We ran PBE on the (101) Fe<sub>2</sub>Ge<sub>2</sub>La surface (I4/mmm, #139) (thickness t = 3.8 Å) (remark: doubtful) and found that its electronic density of states near the Fermi level (within about 0.2 eV) is 1.260 states/eV per atom.

We ran PBEsol on the (10-10) AlRhTh surface (P-62m, #189) (thickness t = 12.3 Å) and found that its electronic density of states near the Fermi level (within about 0.2 eV) is 0.708 states/eV per atom.

We ran vdW-DF-C09 on delta-Al<sub>3</sub>Ni<sub>2</sub> and found that its electronic density of states near the Fermi level (within about 0.2 eV) is 0.262 states/eV per atom.

When ZrTe2 (P-3m1) is calculated with LDA, the electronic density of states near the Fermi level (within about 0.2 eV) is 0.344 states/eV per atom and the average v<sub>F</sub> is 5.431 10⁵ m/s.

We ran PBE on the (100) ordered Hf<sub>0.5</sub>Zr<sub>0.5</sub>N surface (Pmmn, #59) (thickness t = 6.3 Å) and found that its electronic density of states near the Fermi level (within about 0.2 eV) is 0.622 states/eV per atom.

We ran PBE on the (101) surface of Zr4AuP (P4/mcc) (6.2 Å film) and found that its electronic density of states near the Fermi level (within about 0.2 eV) is 1.144 states/eV per atom.

We ran PW91 on the (100) GePdPtSi surface (Pmn2<sub>1</sub>, #31) (thickness t = 3.6 Å) and found that its electronic density of states near the Fermi level (within about 0.2 eV) is 0.558 states/eV per atom.

We ran PBE on the (010) CoNiSi<sub>2</sub> surface (Pmc2<sub>1</sub>, #26) (thickness t = 17.2 Å) and found that its electronic density of states near the Fermi level (within about 0.2 eV) is 0.416 states/eV per atom.

We ran PBEsol on the (110) Al<sub>2</sub>NiPt surface (Pmmm, #47) (thickness t = 10.6 Å) (remark: doubtful) and found that its electronic density of states near the Fermi level (within about 0.2 eV) is 0.421 states/eV per atom.

When CIY (C2/m, #12) is calculated with LDA, the electronic density of states near the Fermi level (within about 0.2 eV) is 0.272 states/eV per atom.

We ran LDA on TaNb2C3 (P-3m1) and found that its electronic density of states near the Fermi level (within about 0.2 eV) is 0.343 states/eV per atom.

When the (110) surface of rock-salt InN (Fm-3m) (10.0 Å film) is calculated with PBE, the electronic density of states near the Fermi level (within about 0.2 eV) is 0.154 states/eV per atom.

When the (100) Ge<sub>2</sub>LaNi<sub>2</sub> surface (I4/mmm, #139) (thickness t = 6.2 Å) is calculated with r2SCAN (remark: doubtful), the electronic density of states near the Fermi level (within about 0.2 eV) is 0.647 states/eV per atom.

We ran optB88-vdW on the (010) ordered Ta<sub>0.5</sub>Nb<sub>0.5</sub>Al<sub>3</sub> surface (C2/m, #12) (thickness t = 9.6 Å) and found that its electronic density of states near the Fermi level (within about 0.2 eV) is 0.445 states/eV per atom.

When a freestanding sheet of As<sub>2</sub>Br<sub>2</sub>PtTa (Pm, #6) (thickness of 2 layers) is calculated with LDA, the electronic density of states near the Fermi level (within about 0.2 eV) is 0.510 states/eV per atom.

When the (001) Al<sub>4</sub>Ni<sub>3</sub> surface (C2/m, #12) (thickness t = 9.1 Å) is calculated with WC, the electronic density of states near the Fermi level (within about 0.2 eV) is 0.568 states/eV per atom.

When the (110) α-Fe surface (thickness t = 13.8 Å) is calculated with PBEsol, the electronic density of states near the Fermi level (within about 0.2 eV) is 1.047 states/eV per atom, the spin polarisation near the Fermi level is 25.48 % and the largest local magnetic moment (spin contribution) is 2.438 μ_B.

When the (001) CdLi surface (Fd-3m, #227) (thickness t = 11.3 Å) is calculated with PBE+D3(BJ), the electronic density of states near the Fermi level (within about 0.2 eV) is 0.323 states/eV per atom.

We ran PBE on the (100) surface of La4BiSb (I4mm) (9.4 Å film) and found that its electronic density of states near the Fermi level (within about 0.2 eV) is 1.459 states/eV per atom.

When the (110) surface of NiSi2 (Fm-3m) (7.7 Å film) is calculated with LDA, the electronic density of states near the Fermi level (within about 0.2 eV) is 0.249 states/eV per atom.

We ran PBEsol on CoNiPt<sub>2</sub> (Pmmm, #47) and found that its electronic density of states near the Fermi level (within about 0.2 eV) is 1.117 states/eV per atom, its average v<sub>F</sub> is 3.258 10⁵ m/s, its spin polarisation near the Fermi level is -53.51 % and its largest local magnetic moment (spin contribution) is 1.996 μ_B.

When the (001) NiPd surface (Pmmn, #59) (thickness t = 5.4 Å) is calculated with vdW-DF-cx, the electronic density of states near the Fermi level (within about 0.2 eV) is 1.904 states/eV per atom, the spin polarisation near the Fermi level is -84.49 % and the largest local magnetic moment (spin contribution) is 0.883 μ_B.

When a (100)-oriented slab of Al<sub>3</sub>Nb (film thickness ~8 Å) is calculated with PBEsol, the electronic density of states near the Fermi level (within about 0.2 eV) is 0.599 states/eV per atom.

When HfSe<sub>4</sub>Ta (P2/m, #10) is calculated with rev-vdW-DF2, the electronic density of states near the Fermi level (within about 0.2 eV) is 0.362 states/eV per atom.

We ran PBE on the (110) Co<sub>2</sub>Fe<sub>3</sub>Ni surface (P4/mmm, #123) (thickness t = 8.1 Å) and found that its electronic density of states near the Fermi level (within about 0.2 eV) is 0.714 states/eV per atom, its spin polarisation near the Fermi level is -55.55 % and its largest local magnetic moment (spin contribution) is 2.954 μ_B.

When a freestanding sheet of Se<sub>3</sub>TeTiZr (Pm, #6) (thickness of 2 layers) is calculated with LDA (remark: doubtful), the electronic density of states near the Fermi level (within about 0.2 eV) is 0.260 states/eV per atom.

We ran PBE on the (11-20) surface of WMoN2 (P63/mmc) (4.2 Å film) and found that its electronic density of states near the Fermi level (within about 0.2 eV) is 0.454 states/eV per atom.

When the (10-10) Al<sub>2</sub>In surface (P-3m1, #164) (thickness t = 13.3 Å) is calculated with PBE, the electronic density of states near the Fermi level (within about 0.2 eV) is 0.446 states/eV per atom.

When the (100) Os<sub>2</sub>Si<sub>2</sub>Th surface (I4/mmm, #139) (thickness t = 4.2 Å) is calculated with PBEsol, the electronic density of states near the Fermi level (within about 0.2 eV) is 0.888 states/eV per atom.

When the (11-20) As<sub>2</sub>Mn<sub>2</sub>Sr surface (P-3m1, #164) (thickness t = 5.9 Å) is calculated with PBE (remark: not the ground state), the electronic density of states near the Fermi level (within about 0.2 eV) is 0.587 states/eV per atom, the spin polarisation near the Fermi level is 31.78 % and the largest local magnetic moment (spin contribution) is 3.180 μ_B.

We ran PBE on the (100) tetragonal CsO<sub>2</sub> surface (I4/mmm, #139) (thickness t = 8.9 Å) and found that its electronic density of states near the Fermi level (within about 0.2 eV) is 2.147 states/eV per atom.

When TiPtSe2Te2 (Cm) is calculated with rev-vdW-DF2, the electronic density of states near the Fermi level (within about 0.2 eV) is 0.255 states/eV per atom.